Calculated properties

| compound | symmetry | case | theory | remark | result |
|---|---|---|---|---|---|
| hexagonal wurtzite AlN having Zn on 18.8% of its cation sites and compensating vacancies on 6.25% of its N sites | - | zero stress, one Al₃₉Zn₉N₄₅ SQS supercell, coherent switching path through the planar layered-hexagonal structure | r2SCAN | the same calculation in r2SCAN+rVV10 missed its lab check; real films switch at far lower fields | intrinsic coercive field from the path's steepest slope (forward) 29.7 MV/cm; intrinsic coercive field from the path's steepest slope (backward) 27.8 MV/cm |
| adsorbate-free (111) surface of CoSi₂ with Si/Co/Si as its top three atomic layers | - | surface Si atom (bonded to 3 Co and 2 Si, and to N of the adsorbate; 0.1 Å above the adsorbate-free surface's top heavy atom; one of 2 alike) beside intact adsorbed Zr(NEtMe)4, surface coverage 0.91 nm⁻² | RPBE ΔSCF on r²SCAN+rVV10 geometries | its lab check passed, but had no case like this | core-level Si 2p3/2 binding energy (from the Fermi level, calibrated to one measured line) 99.48 eV; core-level Si 2p3/2 binding-energy shift (relative to the substrate's own line) -0.01 eV |
| the bcc Mo(110) / 15.5 O atoms per nm² / hcp Ru(0001) junction | - | listed from the bottom up, matched at 14:15 surface cells, strained by up to 1.4%, each crystal's close-packed rows turned from the last one's by 11° | PBEsol + Landauer transport | the same calculation in r2SCAN missed its lab check on sharp joins of pure metals; an idealized interface; a lower structure may exist | specific resistance 3.61 fΩ m²; mean electron reflection probability (incident from the lower Mo) 81.0 %; mean electron reflection probability (incident from the upper Ru) 86.0 %; Landauer conductance per area 0.2316 ×10¹⁵ S/m² |
| F–Bi pair (neutral atoms, isolated) | - | lowest electronic state located, positive if the negative end points away from Bi | scalar-relativistic r²SCAN | - | dipole moment (1.2 Å apart) -2.64 D; dipole moment (1.3 Å apart) -1.86 D; dipole moment (1.4 Å apart) -1.13 D; dipole moment (1.5 Å apart) -0.43 D; dipole moment (1.6 Å apart) 0.26 D; dipole moment (1.8 Å apart) 1.59 D |
| gaseous WO2(NH2)⁻ | - | singlet, anion of: amidodioxotungsten | ωB97X-D3(BJ) | - | W-O distance (center to ligand) 1.738 Å; W-N distance 1.982 Å; N-W-O angle 121 degrees; O-W-O angle 118 degrees |
| ZnInGaO4 | R3m | Y on In's site, ordered model, neutral, 1e20 defects/cm³ | PBEsol (partly with r²SCAN force constants) + T-matrix and Boltzmann transport | the same calculation in r2SCAN missed its lab check; the real, disordered material conducts heat much less well | lattice thermal conductivity at 300 K (perpendicular to c) 24.8 W/(m K); lattice thermal conductivity at 300 K (along c) 18.3 W/(m K) |
| clean Si(111)-2x2, adatom model | - | reaction GeH4(g) → GeH3* + H* (dissociative adsorption; GeH3 goes to the Si adatom and H to the Si rest atom) at an adatom and the nearest rest atom (bare Si and bare Si), surface cell area 1.54 nm² | transition-state theory on HSE06-D3(BJ)//r²SCAN+rVV10 | r2SCAN+rVV10 missed its lab check on barriers | log10 of the rate constant of crossing the barrier in s⁻¹ (from the adsorbed state, 800 °C) 8.0; log10 of the rate constant of crossing the barrier in s⁻¹ (from the adsorbed state, 1000 °C) 8.6 |
| gas-phase dissociation SiF2(NEtMe)⁻ → SiF(NEtMe)⁻ + F | - | - | ωB97M-V//ωB97X-D3(BJ) | not checked against measurements | dissociation energy at 0 K 6.58 eV |
| MoO₂Br(a) → MoO₂(a) + Br(a) on the Mo(111) facet | - | - | rev-vdW-DF2 | this method missed its lab check | activation barrier from the adsorbed reactant 0.21 eV |
| aluminum nitride (AlN) | P6₃mc | WZ structure, constant hydrostatic P = 8 GPa, tension ∥ [21̄1̄0], other σ_ij relaxed, σ and ε referenced to the hydrostatic state at P | PBEsol | - | true tensile stress (at 1% tensile strain) 3.13 GPa; true tensile stress (at 2.5% tensile strain) 7.50 GPa; true tensile stress (at 5% tensile strain) 14.0 GPa; true tensile stress (at 7.5% tensile strain) 19.5 GPa; true tensile stress (at 10% tensile strain) 24.0 GPa; true tensile stress (at 12.5% tensile strain) 26.4 GPa |
| α-cristobalite SiO₂ cut along the (101) plane and hydroxylated to 4.9 Q³ Si–OH groups per nm² | - | etch step (*O)3Sn(OH) + HCl(g) → (*O)3SnCl + H2O(g) (HCl replacing OH; Sn in place of the reacting Si atom), 1.63 nm² supercell | r²SCAN+rVV10 | - | highest occupied level of the slab (before the step, relative to vacuum) -8.28 eV; lowest unoccupied level of the slab (before the step, relative to vacuum) -3.25 eV; highest occupied level of the slab (after the step, with any gaseous product gone, relative to vacuum) -8.12 eV; lowest unoccupied level of the slab (after the step, with any gaseous product gone, relative to vacuum) -3.20 eV |
| freestanding HfO₂ membrane with (111) faces and 8 cation layers, derived from the polar oIII polymorph (Pca2_1) | - | polarization along c, 1 OH⁻ adsorbed on the positive surface and 1 H⁺ on the negative surface per 45 Å² cell | r²SCAN+rVV10 | not checked against measurements | surface stress along the cell's 7.11 Å edge (positive if tensile) 5.66 N/m; surface stress perpendicular to the cell's 7.11 Å edge (positive if tensile) 3.09 N/m; magnitude of the shear surface stress along the cell's 7.11 Å edge 0.08 N/m |
| antipolar orthorhombic (Pbca) ZrO2 with Sr on 6.25% of the cation sites and compensating vacancies on 3.12% of the O sites, with the dopants filling adjacent cation planes in turn, normal to the polar phase's c axis | - | stress-free, Zr30Sr2O62 cell | r²SCAN+rVV10 | not checked against measurements | shortest edge of the pseudocubic cell 5.057 Å; middle edge of the pseudocubic cell 5.135 Å; longest edge of the pseudocubic cell 5.274 Å |
| Pca2_1 Hf₀.₅Zr₀.₅O₂:Nb with 12.5% Nb and 3.12% charge-compensating vacancies, both on the cation sublattice | - | zero external stress, random alloy modelled by one Zr₁₄Hf₁₃Nb₄O₆₄ SQS | LDA | - | mean static permittivity (at fixed strain) 23.8; static permittivity along the long axis a (at fixed strain) 21.8; static permittivity along b (at fixed strain) 25.4; static permittivity along the polar axis c (at fixed strain) 24.2 |
| SiMe4 adsorbed on bare TiN(100) | - | molecular adsorbate, areal density 0.86 nm⁻² | vdW-DF2 | the same calculation in r2SCAN+rVV10 missed its lab check | adsorption energy (negative if bound) -0.39 eV |
| one Al atom on a freestanding ML h-BN membrane with a single N-site vacancy (V_N) | - | at the first-order saddle point of the penetration path | r²SCAN+rVV10 | - | height above the sheet's mid-plane -0.44 Å; Bader charge of Al 2.22 e; Hirshfeld moment of Al 0.00 μB; net spin moment 0 μB; shortest Al-N distance 1.86 Å; shortest Al-B distance 2.03 Å |
| amorphous organosilicate dielectric (SiCOH) averaging 0.33 methyl groups per silicon atom (simulated as Si₃₀C₁₀O₅₅H₃₀) | - | one He atom, transition state at a single cell's bottleneck: centre to nearest atom of the empty glass 2.08 Å, shortest guest–glass separation He···H 2.19 Å | r²SCAN+rVV10 | the glass is a bond-switching model | Bader charge of He -0.01 e; largest displacement of an atom of the glass 0.20 Å; strain energy of the glass 0.01 eV |
| 3C-silicon carbide | - | O-on-C substitution neighboring a Si vacancy defect, 3C polytype, charge 0, spin 1, about C3v symmetry, nucleus: Si with 4 C at 1.83 to 1.91 Å, 1.83 Å from the atom with the most spin, mean of 3 alike | r²SCAN on HSE06 geometries | the isotropic part lacks core polarization | isotropic ²⁹Si hyperfine coupling a 12.5 MHz; axial ²⁹Si hyperfine coupling b (A∥ = a + 2b) 0.10 MHz |
| SiCl₄ adsorbate on PtSi(011) with Si termination, indexed with axes b < a < c | - | - | detailed balance with unit sticking on optB88-vdW//rev-vdW-DF2 | the same calculation in rev-vdW-DF2 missed its lab check on binding energies | log10 of the desorption rate constant in s⁻¹ (200 °C) 10.9; log10 of the desorption rate constant in s⁻¹ (300 °C) 11.6; log10 of the desorption rate constant in s⁻¹ (400 °C) 12.1 |
| adlayer of RuCp on Ru/Si-terminated CsCl-type RuSi(110) | - | 1.7 nm² surface supercell | r²SCAN+rVV10//rev-vdW-DF2 | not checked against measurements; may be too high, as it was run without spin | mean formation energy per adsorbate (0.6 per nm², against Ru(s), CH4(g) and H2(g)) 5.87 eV; mean formation energy per adsorbate (1.2 per nm², against Ru(s), CH4(g) and H2(g)) 5.89 eV; mean formation energy per adsorbate (1.8 per nm², against Ru(s), CH4(g) and H2(g)) 5.90 eV; mean formation energy per adsorbate (2.4 per nm², against Ru(s), CH4(g) and H2(g)) 5.96 eV; mean formation energy per adsorbate (2.9 per nm², against Ru(s), CH4(g) and H2(g)) 6.03 eV; mean formation energy per adsorbate (3.5 per nm², against Ru(s), CH4(g) and H2(g)) 6.12 eV |
| AuAl | P2₁/m | Au-rich by 0.2 at.%, β = 92° | PBEsol + transition-state theory with r²SCAN vibrations | the same calculation in r2SCAN missed its lab check on diffusion in compounds; a lower path may exist | Arrhenius activation energy at 300 °C of the net-transport (not tracer) diffusivity of Au (across (100)) 1.36 eV; log10 of the net-transport (not tracer) diffusivity of Au in cm²/s at 100 °C (across (100)) -22.8; log10 of the net-transport (not tracer) diffusivity of Au in cm²/s at 300 °C (across (100)) -16.4; log10 of the net-transport (not tracer) diffusivity of Au in cm²/s at 400 °C (across (100)) -14.6 |
| short-circuited Mo(110)/Hf₀.₅Zr₀.₅O₂(001)/Mo(110) capacitor with a polar Pca2_1 film | - | up-polarized monodomain film of 8 cation planes, chemically ordered, abrupt contacts, mismatch taken up by straining the bcc Mo, cubic fluorite as the zero of P, top contact with a complete La layer replacing the outermost cations and 1/2 O missing per cation replaced | LDA on r²SCAN+rVV10 geometries | not checked against measurements | shift of the top interface's electron barrier from the stoichiometric interface's 0.10 eV |
| Sc-doped monoclinic Hf₀.₅Zr₀.₅O₂ (P21/c) with Sc on 6.25% of cation sites and charge-compensating vacancies on 1.56% of O sites | - | lattice-matched to the polar phase's (001) plane under +2% biaxial strain, own minimum-energy orientation, cation disorder from a single Hf₁₅Zr₁₅Sc₂O₆₃ SQS | r²SCAN+rVV10 | - | volume per cation site 34.79 Å³; mean in-plane stress (positive if tensile) 0.1 GPa |
| zinc-blende boron phosphide | - | Si-on-P substitution, q = -1, no scattering by free electrons or holes | PBEsol (partly with r²SCAN force constants) + T-matrix and Boltzmann transport | the same calculation in r2SCAN missed its lab check on dopants that give free carriers; the change in the bonds probably reaches beyond the atoms calculated | lattice thermal conductivity at 300 K (1e17 defects/cm³) 495 W/(m K); lattice thermal conductivity at 300 K (1e18 defects/cm³) 495 W/(m K); lattice thermal conductivity at 300 K (1e19 defects/cm³) 491 W/(m K); lattice thermal conductivity at 300 K (1e20 defects/cm³) 458 W/(m K); lattice thermal conductivity at 300 K (1e21 defects/cm³) 329 W/(m K) |
| gas-phase reaction SiMe3(StBu) → SiMe3(SH) + Me2C=CH2 | - | - | CCSD(T)//PBE0-D3(BJ) | not checked against measurements | activation enthalpy at 298 K (one step) 239.3 kJ/mol |
| hydroxyl-covered hexagonal La₂O₃(0001) (OH coverage 10.0 nm⁻²) | - | reaction O-H* + HfCl4 → O-HfCl3* + HCl, 1.20 nm² surface unit cell | r²SCAN+rVV10 | this method missed its lab check on barriers; a higher saddle may lie on the way; other bonds change too; the saddle may be that of another motion; the slab has a lower form; the surface has many forms, and lower ones may exist | transition-state energy (relative to the separated reactants) -2.48 eV |
| CH₂CH(a) → C₂H₂(a) + H(a) on the Ru(101̄1) facet | - | - | rev-vdW-DF2 | not checked against measurements | reaction energy (each species adsorbed separately) -0.68 eV |
| Cu2O(100) with 5.6 bridging OH per nm² (a model of copper's native oxide) | - | reaction Ru(dmpd)2 → C14H21Ru* + H* (by C-H scission; Ru(dmpd)2 = bis(2,4-dimethylpentadienyl)ruthenium), 1.43 nm² cell, gas at 10 Pa | transition-state theory on HSE06-D3(BJ)//r²SCAN+rVV10 | r2SCAN+rVV10 missed its lab check on sticking probabilities; a by-product's leaving isn't counted; the product can fall back, so it assumes a further step that takes 1 s; with estimated vibrations | log10 of the net rate per site in s⁻¹, ignoring competing reactions (150 °C) -17.0; log10 of the net rate per site in s⁻¹, ignoring competing reactions (250 °C) -16.4; log10 of the net rate per site in s⁻¹, ignoring competing reactions (350 °C) -16.0; log10 of the net rate per site in s⁻¹, ignoring competing reactions (450 °C) -15.7 |
| gallium nitride (GaN) | - | Sb-on-Ga substitution, spin magnetic moments of 0 and 1 μB in charge states +2 and +1, respectively | HISS + one-dimensional multiphonon theory with HSE06 coupling | from an extrapolated curve; near or past the s-wave limit, so it only shows fast capture; such values missed their lab check badly, and real capture can be far faster | direct multiphonon capture cross-section at 300 K (electron capture at charge +2) 1.3e-11 cm² |
| 4H-SiC:In (P63mc, [In] = 1.3×10²¹ cm⁻³, 2.78% of Si sites) | - | periodic supercell, dopant charge state q = 0, h site next to 4 C, undoped r2SCAN cell parameters, site point group 3m, SOC not included | r2SCAN | not checked against measurements; another form is close in energy, and other methods may prefer it; its carriers are neither clearly free nor bound | shift of the conduction band edge on doping (aligned at the host's cores) 0.086 eV; spectral weight kept by the conduction band edge 97 %; share of the conduction band edge on In 1.5 %; spin splitting of the conduction band edge (minority minus majority) 0.011 eV |
| reaction HMe-amd* → Me-amd* + H* on Al/Rh-terminated RhAl(110) | - | HMe-amd: N,N'-dimethylacetamidine, Me-amd: N,N'-dimethylacetamidinate | rev-vdW-DF2 | not checked against measurements | reaction energy (each species adsorbed separately) -0.49 eV |
| hydroxylated anatase TiO₂(001), OH_t density = 4.7 nm⁻² (t = terminal) | - | reaction O-H* + AlMe3 → O-AlMe2* + CH4 (first ligand exchange), surface cell area 1.28 nm² | rev-vdW-DF2//r²SCAN+rVV10 | not checked against measurements | adsorption energy before reaction (negative if bound) -1.18 eV; reaction energy (from the separated reactants to the separated products, at the best site found) -2.76 eV |